DFT results

MnRh (Pm-3m), double counting: fixed, kelvin: 600; PBEsol+DMFT at 600 K with a fixed double counting; DMFT magnetic-ion character of the band-edge states (lesser of the two edge values, 0 if there is no gap or a broad band defines it) 0.00 %